Calculated properties

crystal  symmetry  case  method  remark  ionization energy [eV]
RbMgCrBr6  P312  (11-20) surface, 6.6 Å film  HISS  -  8.08
CdPb3SeTe3  Cm, #8  (010) face, 11.0 Å film  HSE06  -  4.88
CsHgFCl2  P21/m  (010) surface, 6.7 Å film  sX-LDA  doubtful: the cells may differ in a second way, such as a distortion that only some of them made, so their differences needn't come from the stated change  7.29
BaSrSi  Pnma  (100) surface, 8.4 Å film  HISS+SOC  -  2.08
AlB2N3  P63/mcm, #193  2D sheet, 3 layers  rVV10  -  5.41
Sr2HgAsSb  Cmc21  (100) surface, 6.9 Å film  PBEsol  -  3.98
HfSe2  R-3m, #166  2D sheet, 4 layers  r²SCAN+D3(BJ)  -  5.86
BiCuCa  Pnma, #62  (010) face, 6.9 Å film  PBEsol+D3(BJ)  -  3.59
Ti3MgO6  R-3, #148  (11-20) face, 10.3 Å film  HSE06  -  4.75
Na3BiO4  P2/c  (010) surface, 13.4 Å film  r²SCAN+D3(BJ)  -  4.98
PdLi2I6  -  K on the Li site in a sheet, 1 in 8  AM05  -  6.12
BiSbSe2Te  R3m  sheet, 2 layers  r²SCAN+D3(BJ)  -  5.62
Sr2YSbO6  P21/c  (010) surface, 5.9 Å film  PBEsol  -  4.96
Zn2Cd3SeTe4  R3m, #160  (11-20) face, 4.4 Å film  HSE06  -  5.98
TaO2  P21/c, #14  (010) face, 7.2 Å film  optB88-vdW  -  4.57
Pt3Ti3Ge2Si  Imm2, #44  (100) face, 8.3 Å film  TM  -  4.32
RbKCd2As2  P-3m1  (11-20) surface, 6.8 Å film  r²SCAN  -  3.94
AuSbS2  P-1, #2  (001) face, 11.9 Å film  MGGAC  -  6.00
OsSbTe  P21/c  (100) surface, 12.1 Å film  HSE06  -  5.04
MoWS3Se  -  2D sheet  r²SCAN  doubtful  6.08
TlCdSbCl6  P312  (11-20) surface, 3.4 Å film  SCAN  -  6.92
hexagonal YH3O3  -  (0001) face, 7.0 Å film  HSE12s  -  6.88
MgZnSi2O6  C2/c  (001) surface, 5.0 Å film  PBEsol  -  5.99
AlWN2  P3m1, #156  (11-20) face, 6.0 Å film  PBEsol  -  3.94
CdMgS2  Pna21, #33  (100) face, 3.5 Å film  HSEsol  -  6.78
Hg3CdMgTe5  Imm2, #44  (010) face, 9.2 Å film  HSE06  -  5.60
Ag2AsSe3  Imm2  (100) surface, 9.1 Å film  LDA  -  5.50
PtSSe  Pm, #6  2D sheet, 2 layers  PBEsol  -  5.32
Cs3GaF6  R-3  (11-20) surface, 13.4 Å film  HSE06  -  8.18
CsKNaP  P-3m1  (10-10) surface, 9.0 Å film  LDA  -  1.23
ZrCa2O4  Pbam, #55  (010) face, 4.9 Å film  r²SCAN+D3(BJ)-ATM  -  5.05
Zn3HgCdSe5  Imm2, #44  (100) face, 6.2 Å film  r²SCAN  -  5.53